| Crystal | System | Functional | Remark | Al-O bond length (min) [Å] | Longest Al–O bond [Å] | Aluminum–oxygen bond distance to the adsorbate [Å] |
|---|---|---|---|---|---|---|
| pristine am-Al2O3 surface | surface Al atom (bonded to 3 O, and to O of the adsorbate; 0.2 Å below the adsorbate-free surface's top heavy atom) beside intact adsorbed EtOH, adsorbate coverage of 0.90 per nm² | r²SCAN+rVV10 | one small patch, and a learned potential made the glass; at best metastable, as a reacted form is lower | 1.70 | 1.80 | 1.91 |